At the PBE level, CrSbTe (P213, cubic) shows a D_calc of 6.80 g/cm^3, a ΔE vs. competing phases of 51 meV per atom and a cohesive energy of 3.13 eV per atom.
According to r²SCAN, Cs3InO3 (C2/m, monoclinic) has a magnetic moment of 0.00 μ_B/atom.
According to r²SCAN, CdHfO3 (R32, rhombohedral) has a cell volume per atom of 13.0 A^3/atom.
At the HSE06 level, I6Nb2Se (Cc, monoclinic) shows a calculated smallest direct band-gap energy Eg,dir of 1.28 eV.